DFT results

At the r2SCAN+rVV10 level, an O atom (in C5O5W; bonded to C; O-C 1.14 Å; one of 2 alike) of the adsorbed product of the step W(CO)6 → W(CO)5* + CO on hydroxylated (-111) face of monoclinic-phase HfO2 bearing 2.3 terminal and 2.3 bridging OH groups per square nanometer (surface concentration Γ = 0.76 nm⁻²) (remark: the product may have lower forms) shows a height above the adsorbate-free surface's top heavy atom of 2.4 Å.